{"compound": "Sn2Si6GeC7", "space_group": "Imm2, orthorhombic", "method": "MACE-MPA-0 (machine-learned potential)", "formation energy [eV/atom]": 0.33}
{"compound": "LaPt5", "space_group": "P6/mmm", "system": "Ba substituting for La, 1 in 6", "method": "PBE", "density of states within about 0.4 eV of the Fermi level [states/eV per atom]": 0.639}
{"compound": "Pt3Ge2", "space_group": "Cmcm", "method": "PBE", "density of states within about 0.4 eV of the Fermi level [states/eV per atom]": 0.404}
{"compound": "InAlPSb", "space_group": "R3m, rhombohedral", "method": "HSE06@PBE", "calculated smallest direct gap [eV]": 0.727}
{"compound": "Ag2Ga2SeS3", "space_group": "C2, monoclinic", "method": "PET-MAD-S 1.6 (machine-learned potential)", "energy of mixing from AgGaS2 and AgGaSe2 in the I-42d structure [meV/atom]": 3.078}
{"compound": "SrNi2As2", "space_group": "I4/mmm, tetragonal", "system": "neutral vacant Sr site (VSr), 25-atom supercell", "method": "PBE", "density of states within about 0.4 eV of the Fermi level [states/eV per atom]": 0.681}
{"compound": "IrPdGe", "space_group": "P4/nmm", "system": "Si substituting for Ge, 1 in 8", "method": "optB88-vdW", "density of states within about 0.4 eV of the Fermi level [states/eV per atom]": 0.642}
{"compound": "θ-Al2O3", "space_group": "C2/m", "system": "F substituting for O (site 2 of 3), 5.56% F", "method": "PBEsol", "lattice constant a [Å]": 12.03, "lattice constant b [Å]": 2.894, "lattice constant c [Å]": 5.674, "mean distance from the doped site to its 3 nearest neighbours [Å]": 1.938, "change in volume per atom [%]": 1.498}
{"compound": "LiAuF6", "space_group": "R-3", "system": "Cd substituting for Au, 1 in 4", "method": "PBEsol+U", "net spin moment of the cell [μB]": 3, "largest spin moment on one atom [μB]": 0.345}
{"compound": "Mg2GeHfO6", "space_group": "R3", "system": "neutral Ge vacancy, 40-atom cell", "method": "r2SCAN", "mean outward shift of the defect site's first shell of neighbours [Å]": 0.268, "largest shift of a host atom [Å]": 0.346}
{"compound": "Ga3FeO6", "space_group": "R3, rhombohedral", "method": "PBE", "remark": "doubtful: it includes the strain energy of another functional's geometry", "formation energy [eV/atom]": -1.72}
{"compound": "HfZrC2", "space_group": "P4/mmm", "system": "(110) surface, 4.7 Å film", "method": "PBE", "remark": "doubtful", "work function [eV]": 3.01}